Simulation summary

1. a-SiO2 with a surface OH coverage of 4.1 per nm², reaction [C2H3O2]* + Ru(acac)2(CO)2 → [C2H3O2]Ru(acac)2(CO)* + CO (Ru(acac)2(CO)2 = bis(acetylacetonato)dicarbonylruthenium) at a full inhibitor layer of acetic acid (bound by AcOH + OH* → C2H3O2* + H2O; 3.4 per nm²), less one molecule per cell,, 10 Pa gas pressure, 1.45 nm² cell: transition-state theory on r2SCAN+rVV10 (remark: not checked against measurements; an unconfirmed saddle; one patch of a glass that a learned potential made; the separated products may be too high; the slab has a lower form; with estimated vibrations) log10 of net reaction events per site per second at 150 °C, disregarding competing reactions -23.1, log10 of net reaction events per site per second at 250 °C, disregarding competing reactions -19.4, log10 of net reaction events per site per second at 350 °C, disregarding competing reactions -16.8